First-principles data

compound & case & theory & remark & result \\
\hline
the aqueous cleavage of the Si-N bond of Si(CH3)2(NH2)-NHSiH3 (a cluster model of SiCN) by HF2⁻ with NH4⁺ & 3 further explicit waters, etchant at 1 mol/L, its parts already together, associative path & B3LYP-D4/C-PCM & this method missed its lab check; probably overstates the barrier, as another protonated group would leave first; ωB97M-V's Si-N barriers are far below those from measured etch rates & Gibbs free energy at 25 °C of the upper point relative to the lower point (points taken from the ωB97M-V barrier) 29.4 kJ mol⁻¹ \\
Si diffusion along the Σ17 (530)[001] symmetric tilt grain boundary in bcc Mo & - & RPBE & the same calculation in r2SCAN missed its lab check & E$_{seg}$ relative to the most stable bulk Mo site (negative = bound) -0.57 eV \\
reaction 2 WOF4(g) + 3/4 Si2H6(g) → W(s) + WO2F2(g) + 3/2 SiF4(g) + 9/4 H2(g) & - & rev-vdW-DF2 & this method missed its lab check, putting depositions too far uphill & electronic reaction energy ΔE$_{r}$ -4.42 eV; ΔG$_{rxn}$ (200 °C, each gas at 1 bar) -5.43 eV; ΔG$_{rxn}$ (300 °C, each gas at 1 bar) -5.62 eV; ΔG$_{rxn}$ (400 °C, each gas at 1 bar) -5.82 eV \\
alpha-Al$_{2}$O$_{3}$ & Nb on the Al site, charge +1, spin 1/2, about C1 symmetry, nucleus: Al with 6 O at 1.84 to 1.98 Å, 3.29 Å from the atom with the most spin & PBEsol on HSE06 geometries & - & quadrupole coupling constant C$_{Q}$(²⁷Al) 2.24 MHz; Voronoi spin population of the atom 0.006 electrons \\